r²SCAN with HSE06 band edges predicts that Sr on Bi's site in SrBi2O6 in P-31m (remark: further charges may be stable) has a (-2/+1) level's depth below the conduction band minimum of 0.46 eV.

r²SCAN gives a-Mn47P24Sc15Co14 (remark: a learned potential made the glass) a density of 5.499 g/cc, a mean coordination by solid-angle shells of 11.550, a mean bond length by solid-angle shells of 2.704 Å and a formation energy of -0.447 eV/atom.

r²SCAN gives Hg3S2F2 in No. 199 a V_zz(Hg) of -54.0 ×10²¹ V/m², a quadrupole asymmetry parameter for mercury of 0.32, an unsigned quadrupole coupling constant (QCC) of Hg of 505 MHz and a max. NQR freq. (Hg) of 257 MHz.

r²SCAN + spin-orbit coupling predicts that Mg2FeRuGe2 in Ibam has a m_orb(Fe) for M ∥ c of 0.065 μ_B, a m_orb(Ru) for M ∥ c of 0.003 μ_B, an orbital magnetic moment of iron with spins along the b axis of 0.055 μ_B and an orbital magnetic moment of ruthenium with spins along the b axis of 0.000 μ_B.